At the r2SCAN meta-GGA level, an O atom (bonded to 2 Ga and 2 Zn; 3.83 Å from the defect) at an O vacancy holding one H (charge +1; as H on metal; the missing O was bonded to 3 Ga; nearest metals Ga at 1.6 Å, Ga at 1.9 Å, Ga at 3.0 Å, Ga at 3.2 Å and Ga at 3.6 Å) in Ga-Zn-O in the amorphous phase (Ga:Zn at. ratio 5:1) (remark: not checked against measurements; a learned potential made the glass; includes a lasting rearrangement of the glass; without the cell's charged background, about 0.2 eV higher per unit of positive charge; with the core hole its sign may differ) shows an initial-state O 1s binding-energy shift (relative to its element's mean in the defect-free film) of -0.52 eV and an initial-state O 1s binding-energy shift (relative to the same atom without the defect) of -0.06 eV.
According to LAK on r2SCAN geometries, an O atom (bonded to 3 In and 1 Ga at 1.99 to 2.25 Å) in In-Ga-O in the amorphous phase (In:Ga at. ratio 2:1) (melt-quench model no. 4, without defects) (remark: such values missed their lab check; a learned potential made the glass) has a quadrupole coupling C_Q of ¹⁷O of 2.35 MHz.
At the HSE06 hybrid DFT level, C$_{\mathrm{Al}}$-Si$_{\mathrm{Al}}$ in alpha-Al$_2$O$_3$ (charge -1, spin 1/2, about C1 symmetry, nucleus: Al with 6 O at 1.81 to 2.07 Å, 2.82 Å from the atom with the most spin) (remark: the isotropic part lacks core polarization) shows a principal ²⁷Al hyperfine value (smallest in size) of 17.6 MHz, a principal ²⁷Al hyperfine value (middle in size) of 18.0 MHz and a principal ²⁷Al hyperfine value (largest in size) of 22.8 MHz.
At the r2SCAN meta-GGA level, Sc$_{\mathrm{Ru}}$ in Ru [P6$_3$/mmc] shows a Bader charge of Sc of 1.49 e, a magnetic moment of Sc of 0 μB and a shortest Sc-Ru distance of 2.70 Å.
According to HSE06 hybrid DFT, Ga$_{\mathrm{Si}}$-C$_{\mathrm{i}}$ in 4H-SiC (minimum-energy configuration at every charge state) (remark: not checked against measurements) has a change in formation energy at a hydrostatic volume change of -1.5% (charge -1, Fermi level at the valence band top) of 331 meV, a change in formation energy at a hydrostatic volume change of +1.5% (charge -1, Fermi level at the valence band top) of -324 meV, a change in formation energy at -2% biaxial strain in the (001) plane (charge -1, Fermi level at the valence band top) of 749 meV, a change in formation energy at +2% biaxial strain in the (001) plane (charge -1, Fermi level at the valence band top) of -947 meV, a change in formation energy at -1% strain under uniaxial stress along [100] in the most favourable orientation (charge -1, Fermi level at the valence band top) of 43 meV and a change in formation energy at +1% strain under uniaxial stress along [100] in the most favourable orientation (charge -1, Fermi level at the valence band top) of -302 meV.
According to HSE06 hybrid DFT, a normal C–C bond with one extra F close to the SiO$_2$/4H-SiC interface on the polar faces (model 4) (d = 1.1 Å into 4H-SiC, interface 1: SiO$_2$/Si-face 4H-SiC(0001)) (remark: one site in one model; the passivant doesn't stay bonded at the defect; the defect moves or rebonds away from this site) has a length of the F atom's shortest bond, to H (charge state 0) of 0.934 Å and an intrinsic atomic orbital (IAO) charge of the F atom (charge state 0) of -0.50 e.
At the PBEsol on r2SCAN+rVV10 geometries level, GdScO$_3$ (perovskite) ((110) film, biaxial ε$_∥$ = -2%, SG Pnma, pc axes a ≤ b) (remark: not checked against measurements) shows a mean Born effective charge of Gd along a of 4.04 e, a mean Born effective charge of Gd along b of 4.04 e, a mean Born effective charge of Gd along c of 3.54 e, a mean Born effective charge of Sc along a of 4.08 e, a mean Born effective charge of Sc along b of 4.08 e and a mean Born effective charge of Sc along c of 3.95 e.
At the harmonic transition-state theory on optB88-vdW//rev-vdW-DF2 level, the reaction Rh(acac)(cod)* → Rh(acac)* + cod* on Rh(211) precovered with 7.3 CO per nm² (1.78 nm² cell, acac: acetylacetonate, cod: 1,5-cyclooctadiene) (remark: the same calculation in rev-vdW-DF2 missed its lab check on clean surfaces' barriers; DFT didn't follow the whole path; may be too fast, as any rise to the separated fragments isn't counted) shows a log10 of the forward rate constant in s⁻¹ (200 °C) of -16.8, a log10 of the forward rate constant in s⁻¹ (300 °C) of -11.6, a log10 of the forward rate constant in s⁻¹ (400 °C) of -7.9 and a log10 of the reaction probability per collision from the gas (300 °C, if the layer doesn't block it) of -12.3.
At the RPBE level, an ordered alloy with Te substituting for 1 of 16 Cu atoms in Cu [Fm-3m] (Cu$_{15}$Te (neutral, Im-3m), loaded in tension along [110] with the transverse and shear stresses relaxed) shows a true tensile stress (at 10% tensile strain) of 2.92 GPa.
According to HSE06 on r2SCAN geometries, an O atom (bonded to 2 In and 1 Zn; to 3 In and 1 Zn without the defect; 2.88 Å from the defect) at an O vacancy holding one H (charge -1; as H on metal; the missing O was bonded to 4 In; nearest metals In at 1.9 Å, In at 2.0 Å, In at 2.3 Å, In at 2.9 Å and Zn at 3.7 Å) in In-Zn-O in the amorphous phase (In:Zn at. ratio 5:1) (remark: such values missed their lab check; a learned potential made the glass; it may ionize in a larger cell; metals trap two of the electrons, and in HSE06 such forms are almost never as stable as charge +1) has a quadrupole coupling C_Q of ¹⁷O of 4.13 MHz.
At the optB88-vdW on rev-vdW-DF2 geometries level, an ordered monolayer of the phosphonic acid C8H19O3P (R-PO(OH)2 → RPO3H* + ½ H2, R = octyl) on pristine Ni(111) (Γ = 4.81 molecules nm⁻², 1/cell) (remark: not checked against measurements; noisy by about 0.05 eV) shows a work function of the uncoated surface of 5.39 eV.
At the DFT (PBEsol) level, Au migration along the Ti-terminated Rh(111)/TiN(111) coincidence interface (16:13 coincidence cell, rotation angle 13.9°, TiN strained by -0.4% and -0.4%) (remark: the same calculation in r2SCAN missed its lab check; an idealized interface; metastable, as the host can rebuild around the defect) shows an activation energy including any defect formation (along [-101]) of 3.40 eV, an activation energy including any defect formation (along [1-21]) of 3.40 eV, an activation energy in the easiest direction minus the bulk's of -0.40 eV and an activation energy in the easiest direction minus the bulk's, plus the segregation energy of -0.68 eV.
At the DD-r2SCAN level, V$_{\mathrm{Zr}}$ in zircon (ZrSiO$_4$) (total magnetization (μB): 0 for q = -2, 1 for q = -3) (remark: one charge is never the lowest (negative U)) shows a mass-weighted displacement ΔQ between the charge states (-2/-3) of 6.03 amu^½ Å and a largest displacement of an atom between the charge states (-2/-3) of 0.86 Å.
According to RPBE//rev-vdW-DF2, the dissociation step *COH → *OH + *C on the (110) facet of RuAl terminated by both Al and Ru (remark: not checked against measurements) has a reaction energy (each species adsorbed separately) of -0.20 eV.
According to HSE06-D3(BJ)//r2SCAN+rVV10, the etch step (*Ge)2GeF2 + Br2(g) → (*Ge)GeBrF2 + *GeBr (Br2 breaking the Ge-Ge back bond; once the site has reacted with 1 F2) on Ge(111):F with one F per top Ge (lateral cell area of 1.25 nm²) (remark: not checked against measurements; a ligand bridges two atoms, which the equation doesn't show; an adsorbed atom starts beneath the surface; other bonds change too) has a reaction energy (from the separated reactants to the product) of -0.79 eV.
According to r2SCAN meta-GGA, Co$_{\mathrm{Ti}}$ in TiSi [Pnma] has a Bader charge of Co of 0.02 e, a magnetic moment of Co of 1.28 μB, a relaxation volume of -4.3 Å³ and a shortest Co-Si distance of 2.44 Å.
At the DFT-LDA level, rock-salt MgO with 4 Al for Mg and 2 Mg vacancies in 16 formula units (lowest arrangement found, stress-free, space group C2/m, pseudocubic axes a ≤ b ≤ c) (remark: not checked against measurements) shows a lattice constant a of 4.085 Å, a lattice constant b of 4.103 Å, a lattice constant c of 4.114 Å, a volume per formula unit of 17.24 Å³ and a largest deviation of a cell angle from 90° of 0.1 degrees.
According to r2SCAN meta-GGA, C on O's site with added H near the interface of amorphous HfO2 on amorphous InGaZnO4 (6.7 Å into the amorphous InGaZnO4 from interface 1) (remark: one site in one model; one charge is only metastable; the glass itself may hold the carrier; the passivant doesn't stay bonded at the defect; a nearby site is lower; a lower state of another sort isn't counted; includes a wider rearrangement of the stack; an unsure charge correction; the same calculation in HSE06 missed its lab check) has a transition level above valence band of amorphous InGaZnO4 (+7/+5) of 1.89 eV and a transition level above valence band of amorphous InGaZnO4 (+7/-1) of 1.66 eV.
At the HISS level, Bi$_{\mathrm{Ga}}$ in beta-Ga$_2$O$_3$ (Ga site surrounded by 6 O atoms averaging 2.00 Å away, m$_{tot}$(q = +1) = 1 μB, m$_{tot}$(q = 0) = 0 μB) (remark: the host also self-traps holes; such values missed their lab check) shows a vertical emission energy if radiative (hole capture at charge 0) of 1.57 eV and a vertical photoionization energy (hole release from charge +1) of 3.80 eV.
According to B3LYP-D4/C-PCM, the first intermediate in the cleavage of the Si–O bond of the SiO$_2$ cluster model Si(OH)$_3$-OSi(OH)$_3$ by HF in aqueous solution (6 further explicit waters, etchant at 1 mol/L, associative path; at this point: adduct) has a Si-O distance (bond to the leaving group) of 1.648 Å, a Si-F distance (new bond) of 1.824 Å and an angle between the new bond and the bond to the leaving group of 90 degrees.
According to r2SCAN meta-GGA, a Zn atom (with a share of the trapped electrons; neighbours O at 1.95, 2.15 and 2.17 Å; nearest metal Zn at 2.40 Å; 1.77 Å from the defect) at an O vacancy holding one H (charge -1; as H on metal; the missing O was bonded to 4 Zn; nearest metals Zn at 1.6 Å, Zn at 1.8 Å, Zn at 1.8 Å, Zn at 2.3 Å and Zn at 3.1 Å) in amorphous In-Ga-Zn oxide (In:Ga:Zn = 1:3:6) (remark: a learned potential made the glass; metals trap two of the electrons, and in HSE06 such forms are almost never as stable as charge +1) has a gain of s electrons in the atom's sphere (relative to the same atom without the defect) of 0.09.
According to r2SCAN + transition-state theory, interstitial H in amorphous In-W-Zn oxide (In:W:Zn = 3:1:2) (mean over sites) (remark: a learned potential made the glass; not checked against measurements) has a log10 of the lowest-barrier hop's rate per second (charge +1, the proton moves to another O, at 100 °C) of 4.5, a log10 of the lowest-barrier hop's rate per second (charge +1, the proton moves to another O, at 250 °C) of 7.0 and a log10 of the lowest-barrier hop's rate per second (charge +1, the proton moves to another O, at 400 °C) of 8.3.
At the r2SCAN+rVV10//rev-vdW-DF2 level, the decomposition of N$_2$O* to NO* + N* on the (110) surface of molybdenum precovered with ethylbenzene at 1.7 molecules per square nanometer (1.75 nm² cell, PhEt: ethylbenzene) (remark: not checked against measurements; it may split as it lands; the search may have missed a lower arrangement of the layer) shows a reaction energy (each species adsorbed separately) of -2.31 eV.
According to HSE06 hybrid DFT, Pca2₁ ZrO$_2$ with 12.5% Eu on cation sites, compensated by vacancies on 3.12% of O sites (zero pressure, one Zr$_{28}$Eu$_4$O$_{62}$ SQS) (remark: not checked against measurements; a more distorted form of the stress-free polar phase is lower) has a lattice constant a of 5.298 Å, a lattice constant b of 5.111 Å and a lattice constant c of 5.169 Å.
At the HSE06 on r2SCAN geometries level, an O atom (bonded to 4 In; 3.11 Å from the defect) at interstitial H (charge -1; as H on metal; nearest metals In at 1.8 Å, In at 2.1 Å, In at 2.3 Å, In at 2.8 Å and In at 3.5 Å) in In-Ga-O in the amorphous phase (In:Ga at. ratio 3:1) (remark: such values missed their lab check; a learned potential made the glass; usually not the lowest form at this charge) shows a quadrupole coupling C_Q of ¹⁷O of 2.67 MHz.
At the ωB97X-D3(BJ) level, the gas-phase Nb(CH$_3$)$_3$F$_2$ + Al(CH$_3$)$_3$ ligand-exchange product complex before dissociation into Nb(CH$_3$)$_4$F and Al(CH$_3$)$_2$F (spin singlet) shows an entropy at 298 K and 1 bar relative to the separated reactants of -193.9 J/(mol K), a F-Al distance (additional bond between the two reactants) of 1.82 Å, a F-Al Mayer bond order (additional bond between the two reactants) of 0.60 and a total Hirshfeld charge on the first reactant's atoms of 0.01 e.
According to binary-encounter-Bethe (BEB) theory on G0W0 levels//ωB97X-D3(BJ), gaseous Ge(OH)2 (name: dihydroxogermanium) (remark: this method missed its lab check) has a peak total electron-impact ionization cross section of 7.36 Å².
According to r2SCAN + T-matrix and Boltzmann transport, Al$_{\mathrm{i}}$ in Si-I (q = +2, S = 1/2, n$_{def}$ = 1 × 10²⁰ cm⁻³, no scattering by free electrons or holes) (remark: this method missed its lab check on dopants that give free carriers; leaves out scattering by the defect's spin or reorientation) has a reduction of the lattice thermal conductivity at 300 K of 34 % and an added thermal resistivity at 300 K of 3.1 m K/kW.
At the r2SCAN+rVV10 on r2SCAN geometries level, (110) cleavage of TaN [Fm-3m] (asymmetric termination, N outermost on one face and Ta on the other, the cut running through one atomic plane and dividing its atoms) (remark: not checked against measurements; in r2SCAN the structure is unstable, or nearly so, even before it's strained; may depend on the slab's thickness; r2SCAN probably overstates the clean faces' magnetism; the clean faces are a reconstruction, which may need heat to form; the slab may have begun to change phase, so it may depend on the thickness; the slab has begun to turn into another phase) shows a relaxed work of separation (both faces together, in the 1×1 cell) of 3.09 J/m².
At the rev-vdW-DF2 level, atomic H adsorbed on Ni/Si-terminated NiSi(111) precovered with 1.9 (EtCp) per nm² (1.54 nm² cell) shows a shortest bond from adsorbate H to surface Si of 1.51 Å.
At the r2SCAN meta-GGA level, diffusion of interstitial Pd in ZrC [Fm-3m] shows a Bader charge of Pd (at the transition state) of -0.37 e, a magnetic moment of Pd (at the transition state) of 0 μB, a relaxation volume (at the transition state) of 24.8 Å³, a shortest Pd-C distance (at the transition state) of 1.98 Å and a shortest Pd-Zr distance (at the transition state) of 2.24 Å.
At the HISS level, an interstitial O defect in the near-interface region of model 3 of the SiO$_2$/Si(001) stack (6.7 Å into the Si from interface 2, bonded to 2 Si at charge 0) (remark: one site in one model; shallow levels aren't counted) shows a stable charge across the gap of Si of 0.00 e.